DFT results

| Compound | Space group | System | Theory | Remark | Result |
|---|---|---|---|---|---|
| a-Ta2O5 with a surface OH coverage of 4.7 per nm² | - | reaction O-H* + MoO2Cl2 → O-MoO2Cl* + HCl at a full inhibitor layer of trimethoxy(propyl)silane (bound by Si(nPr)(OMe)3 + H* → SiC5H13O2* + CH4O; 1.6 per nm²), A = 1.27 nm², P = 10 Pa | transition-state theory on ωB97M-V//r2SCAN+rVV10 | not checked against measurements; one patch of a glass that a learned potential made; the slab has a lower form; with estimated vibrations | activation energy for reaction out of the adsorbed state from the Arrhenius equation at 400 °C 0.68 eV; common logarithm of the forward reaction rate coefficient (per second, from the adsorbed state) at 400 °C 8.1; log10 of the rate constant of the reverse reaction in s⁻¹ at 400 °C 10.0; log10 γ (γ = reaction probability per collision) at 400 °C -3.0 |
| amorphous InGaZnO4 cooled from the melt at 3 K/ps | - | O atom (bonded to 1 In and 2 Ga; 3.60 Å from the defect) at an O vacancy holding two H (charge 0; as two H on metals; the missing O was bonded to 1 In, 1 Ga and 1 Zn; nearest metals Zn at 2.1 Å, In at 2.1 Å, Zn at 2.7 Å, Ga at 3.0 Å and Ga at 3.1 Å) | LAK on r2SCAN geometries | such values missed their lab check; a learned potential made the glass | ¹⁷O NMR quadrupolar coupling parameter C_Q 5.31 MHz |
| a-InGaZnO (In:Ga:Zn = 4:2:3) | - | O atom (bonded to 2 In, 1 Ga and 1 Zn at 1.93 to 2.18 Å), pristine structure from quench run 6 | HSE06 on r2SCAN geometries | such values missed their lab check; a learned potential made the glass | ¹⁷O NMR quadrupolar coupling parameter C_Q 3.54 MHz |
| HfO2 | Pca21 | C on O's site next to interstitial H, charge -1, at a 4-fold site of O, C1 symmetry | DFT (r2SCAN) | - | H-C bond distance at the defect site 1.096 Å; net μ_spin 0 Bohr magnetons |
| the gas-phase dissociative electron attachment e⁻ + OSiMe3 → Si(O)Me2 + CH3⁻ | - | parent molecule: trimethylsiloxyl radical | B2GP-PLYP-D3(BJ)//ωB97X-D3(BJ) | not checked against measurements | thermochemical threshold at 0 K 0.98 eV |
| the gas-phase reaction PMe2 → PMe + Me | - | - | PBE0-D3(BJ) | - | r(P-C), leaving ligand, reactant geometry 1.839 Å; overall Wiberg-Mayer bond order between the leaving ligand and the rest of the complex 1.02; relaxed stretching force constant of the bond being broken 285 N/m; sum of Bader atomic charges over the leaving ligand in the reactant -0.51 e; De to unrelaxed fragments 334 kJ/mol |
| a shorted capacitor of tetragonal (P4mm) PbTiO3 (001) between Ru-ended RuAl(001) electrodes | - | 17 cation planes thick, ending in TiO2, CsCl-type RuAl strained to fit the film, abrupt single-domain model | TASK on r2SCAN+rVV10 geometries | the same calculation in r2SCAN+rVV10 missed its lab check; the electrode is strained by up to 8.0%; carriers spilled into the film in r2SCAN+rVV10, so barriers and fields reflect a pinned band edge, not the interface; includes any change in the interface's bonding | electron barrier change ΔΦn upon polarization switching (away from the electrode minus toward it) 1.15 eV |
| NEt3 adsorbed on Ru(0001), with a quarter layer of O in hcp hollows (2×2) | - | coverage 0.99 per nm², intact | rev-vdW-DF2 | - | shortest H(adsorbate)-Ru(surface) bond length 1.99 Å |
| clean TiN(100) surface | - | reaction RuO4 → RuO3* + O* at a full inhibitor layer of ethanol (bound by EtOH → C2H5O* + ½ H2; 6.7 per nm²), in-plane cell area 1.78 nm² | rev-vdW-DF2//r2SCAN+rVV10 | not checked against measurements; a surface atom is drawn up, over an unknown barrier | reaction energy before product desorption, relative to the separated reactants -2.62 eV |
| a-InGaZnO (In:Ga:Zn = 1:1:4) | - | Ga atom (neighbours O at 1.85, 1.86 and 1.88 Å; nearest metal Zn at 2.87 Å; 1.78 Å from the defect) with the most spin in its sphere at an O vacancy (charge +1; the missing O was bonded to 1 In, 1 Ga and 2 Zn; nearest metals Ga at 1.8 Å, Zn at 2.0 Å, In at 2.5 Å, Zn at 2.6 Å and Ga at 3.2 Å) | DFT (r2SCAN) | a learned potential made the glass; this form is never the stable one in HSE06 | s-projected atomic spin population (PAW sphere) 0.077 electrons; atomic p spin population (PAW sphere) 0.093 electrons; d spin density integrated over the atom's PAW sphere 0.008 electrons |
| ordered Hf0.5Zr0.5O2 | Pc | Fe_Hf, polar orthorhombic phase, Hf and Zr in alternate (001) planes, charge +2, spin 2, about C1 symmetry, nucleus: O with 1 Fe at 1.79 Å, 1 Zr at 2.53 Å and 1 Hf at 2.78 Å, 1.79 Å from the atom with the most spin | PBEsol on HSE06 geometries | a lower, rearranged state exists; the ground state is unsure | isotropic hyperfine parameter a for ¹⁷O -8.59 MHz; electron–nuclear dipolar coupling constant T for ¹⁷O (A∥ = A_iso + 2T) -17.4 MHz; site spin magnetisation (Voronoi-cell integration) 0.745 electrons |
| layer of atomic H on the stepped Ir(211) surface | - | 9.6 hydrogen atoms per square nanometer | RPBE on rescaled rev-vdW-DF2 geometries | the same calculation in rev-vdW-DF2 missed its lab check on pure metals | mean adsorption energy per H atom (H taken from gaseous ½ H2, negative if exothermic) -0.52 eV |
| the gas-phase dissociation AlH(NMe2)2 → AlH(NMe2) + NMe2 | - | - | r2SCAN-D4//ωB97X-D3(BJ) | not checked against measurements | bond dissociation energy D_0 3.58 eV |
| bixbyite In2O3 | Ia-3 | N on O's site next to N on O's site, charge +1, spin 1/2, about C2 symmetry, nucleus: O with 4 In at 2.12 to 2.27 Å, 3.28 Å from the atom with the most spin, mean of 2 alike | r2SCAN on HSE06 geometries | - | ¹⁷O quadrupolar coupling constant CQ -1.52 MHz; site spin magnetisation (Voronoi-cell integration) 0.017 electrons |
| low quartz (SiO2) | - | P_O, charge +1, spin 1, about C1 symmetry, nucleus: Si with 3 O at 1.58 to 1.60 Å and 1 P at 2.21 Å, 2.21 Å from the atom with the most spin | PBEsol on HSE06 geometries | the ground state is unsure; the isotropic part lacks core polarization | ²⁹Si a_iso -4.81 MHz; ²⁹Si anisotropic HFCC A_aniso (A∥ = A_iso + 2A_aniso) -1.77 MHz |
| gas-phase dissociative electron attachment e⁻ + F3NO → NF3⁻ (much stretched) + O | - | - | ωB97M-V//ωB97X-D3(BJ) | not checked against measurements | thermochemical threshold at 0 K 1.62 eV |
| antipolar orthorhombic (Pbca) Hf0.5Zr0.5O2 with Sm on 18.8% of the cation sites and compensating vacancies on 4.69% of the O sites | - | stress-free, one quasi-random Hf13Zr13Sm6O61 cell | r2SCAN+rVV10 | not checked against measurements; the antipolar phase is strongly distorted | shortest pseudocubic lattice parameter 5.121 Å; pseudocubic lattice parameter bpc, with apc ≤ bpc ≤ cpc 5.164 Å; longest pseudocubic lattice constant 5.248 Å |
| Si-Si bond cleavage in Si(SiH3)(OH)F-SiH3 (a cluster model of silicon) by HF2⁻ in aqueous solution | - | 3 additional explicit water molecules, 1 M etchant, associative mechanism | ωB97M-V/SMD//B3LYP-D4 | this method missed its lab check | ΔG(separated reactants → reactant complex) at 25 °C 18.7 kJ/mol; Gibbs free energy of the first transition state (Si-F bond formation and H transfer) relative to the separated reactants at 25 °C 22.3 kJ/mol; ΔG of the first intermediate (adduct) vs. separated reactants at 25 °C 5.2 kJ/mol; Gibbs free energy ΔG at 25 °C of the second transition state, in which the Si–Si bond breaks, referenced to infinitely separated reactants 51.5 kJ/mol; free energy of intermediate 2, with the bond cleaved and a new group on the centre, relative to the isolated reactants at 25 °C 42.1 kJ/mol; Gibbs energy ΔG of transition state 3 (involving 2 hydrogen transfers) at 25 °C referenced to the reactants at infinite separation 46.1 kJ/mol |
| polar orthorhombic ZrO2 (space group 29) with cation-site Gd at 12.5% and compensating O vacancies on 3.12% of the O sublattice | - | Zr28Gd4O62 SQS (one configuration), (111) film, in-plane strain +2% biaxial, single domain, long axis labelled 1, polarization axis labelled 3 with its sense taken from the fluorite parent | DFT (r2SCAN) | not checked against measurements; the polar phase is strongly distorted; a more distorted form of the stress-free polar phase is lower | elastic constant C44 54 GPa; elastic constant C55 23 GPa; elastic constant C66 66 GPa |
| a-InGaZnO (In:Ga:Zn = 1:1:2) | - | Ga atom (bonded to 4 O; 2.89 Å from the defect) at interstitial H (charge -1; as a hydroxyl; nearest metals Zn at 2.5 Å, Zn at 2.6 Å, Ga at 2.9 Å, In at 3.4 Å and Ga at 3.5 Å) | LAK on r2SCAN geometries | such values missed their lab check; a learned potential made the glass; metals trap two of the electrons, and in HSE06 such forms are almost never as stable as charge +1; the sign means little, as η is near 1 | nuclear quadrupole coupling constant C_Q of ⁷¹Ga 16.5 MHz |
| V_O near the a-Al2O3/a-InGaZn4O7 interface | - | interface 2, depth 5.0 Å into a-InGaZn4O7, CN(Ga) = 1, CN(In) = 3, CN(Zn) = 1, Fermi energy at the a-InGaZn4O7 VBM, molecular O2 as reference | hybrid DFT (HSE06) | one site in one model; not converged with the cell's size; a lower structure may be missing; not checked against measurements | formation energy of the defect with charge q = +2 -1.66 eV |
| NO(ads) on CoSi2(111) with Si termination | - | - | r2SCAN+rVV10//rev-vdW-DF2 | the same calculation in rev-vdW-DF2 missed its lab check on binding energies | harmonic free energy of adsorption at 10 Pa and 200 °C -0.44 eV; harmonic free energy of adsorption at 10 Pa and 300 °C -0.18 eV; harmonic free energy of adsorption at 10 Pa and 400 °C 0.08 eV |
| isolated neutral Ti–Hg atom pair | - | lowest state found, referenced to the free atoms | scalar-relativistic LDA | not checked against measurements | interatomic potential at 1.3 Å 46.43 eV; interatomic potential at 1.4 Å 31.10 eV; interatomic potential at 1.5 Å 20.81 eV; interatomic potential at 1.6 Å 13.70 eV; interatomic potential at 1.8 Å 5.584 eV; interatomic potential at 2 Å 1.819 eV |
| AlH3(NMe3) adsorbed on bare Cu(111) | - | associative (non-dissociative) adsorption at 1.14 nm⁻² | vdW-DF2 | the same calculation in r2SCAN+rVV10 missed its lab check; at best metastable, as a reacted form is lower in r2SCAN+rVV10 | adsorption energy, defined as E(adsorbate/surface) − E(surface) − E(free adsorbate) -0.71 eV |